Simulation summary

| formula | space group | theory | remark | result |
|---|---|---|---|---|
| Mg-La-Y-Al compound MgLaYAl | P-43m | HSE | doubtful: it includes the strain energy of another functional's geometry | energy relative to the F-43m order 19.11 meV/atom |
| Ba1 Ca1 Fe1 O6 Sr1 | P4<sub>2</sub>/mmc | HSE | doubtful: it includes the strain energy of another functional's geometry | energy relative to the F-43m order -3.212 meV/atom |
| Be-Zr-Ir-Al compound BeZrIrAl | P4<sub>2</sub>/mmc | r2SCAN-L | doubtful: it includes the strain energy of another functional's geometry | energy relative to the F-43m order 128.1 meV/atom |
| Ta-Nb-W-Mo compound TaNbWMo | P-43m | rev-vdW-DF2 | doubtful: it includes the strain energy of another functional's geometry | energy relative to the F-43m order -1.954 meV/atom |
| Ta-Tc-Ir-Al compound TaTcIrAl | P-43m | HSE | doubtful: it includes the strain energy of another functional's geometry | energy relative to the F-43m order 56.31 meV/atom |
| ScTiRu6B | P42/mmc | LAK | doubtful: it includes the strain energy of another functional's geometry | energy relative to the F-43m order -15.23 meV/atom |
| ZrNH | P4/nmm | RPA@r2SCAN | - | energy relative to the F-43m order 207.4 meV/atom |
| Zr-Ru-Co-Ga compound ZrRuCoGa | P4<sub>2</sub>/mmc | OFR2 | doubtful: it includes the strain energy of another functional's geometry | energy relative to the F-43m order 4.624 meV/atom |
| gold tin antimonide (AuSnSb) | P4<sub>2</sub>22 | LDA | doubtful: it includes the strain energy of another functional's geometry | energy relative to the F-43m order 17.59 meV/atom |
| sodium calcium iridium hydride (NaCaIrH<sub>6</sub>) | P4<sub>2</sub>/mmc | HSEsol | doubtful: it includes the strain energy of another functional's geometry | energy relative to the F-43m order 6.108 meV/atom |
| Nb-Ir-Cu-Al compound NbIrCuAl | P4/nmm | RPA@r2SCAN | - | energy relative to the F-43m order 95.14 meV/atom |
| V-Mn-Fe-Ga compound VMnFeGa | P-43m | GGA-PBEsol | - | energy relative to the F-43m order -5.318 meV/atom; Poisson's ratio (Hill average) 0.284; longitudinal speed of sound in a polycrystal 6.829 km/s; transverse speed of sound in a polycrystal 3.750 km/s; elastic Debye temperature 551.6 K |
| O4 Si1 Sn1 | P4<sub>1</sub>22 | HSE12s | doubtful: it includes the strain energy of another functional's geometry | energy relative to the F-43m order 34.46 meV/atom |
| TaCoNiGa | P-42m | HSE | doubtful: it includes the strain energy of another functional's geometry | energy relative to the F-43m order -223.4 meV/atom |
| YScZnIn | P4/nmm | PET-MAD-S 1.6 (machine-learned potential) | - | energy relative to the F-43m order -16.55 meV/atom |
| NiAuCuIn | P42/mmc | optB88-vdW | doubtful: it includes the strain energy of another functional's geometry | energy relative to the F-43m order -4.164 meV/atom |
| NaBaCdSb | P-43m | r2SCANh+SOC | doubtful: it includes the strain energy of another functional's geometry | energy relative to the F-43m order 54.50 meV/atom |
| AgSnBi | P42/mmc | r2SCAN+SOC | doubtful: it includes the strain energy of another functional's geometry | energy relative to the F-43m order -9.724 meV/atom |
| Ru-Fe-Co-Ga compound RuFeCoGa | P4/nmm | MACE-MPA-0 (machine-learned potential) | - | energy relative to the F-43m order 4.510 meV/atom |
| LiZrCoPb | P4/nmm | BEEF-vdW | doubtful: it includes the strain energy of another functional's geometry | energy relative to the F-43m order 123.4 meV/atom |
| Zr-Au-In compound ZrAuIn | P-43m | SCAN | doubtful: it includes the strain energy of another functional's geometry | energy relative to the F-43m order 319.7 meV/atom |
| V-Mn-Fe-Mg compound VMnFeMg | P4<sub>2</sub>/mmc | PET-OMat-S (machine-learned potential) | - | energy relative to the F-43m order 13.58 meV/atom |
| Pd-Ag-Zn-Al compound PdAgZnAl | P-43m | BEEF-vdW | doubtful: it includes the strain energy of another functional's geometry | energy relative to the F-43m order -10.57 meV/atom |
| Ir-Rh-Zn-Al compound IrRhZnAl | P4<sub>2</sub>/mmc | RPA@r2SCAN | - | energy relative to the F-43m order 26.51 meV/atom |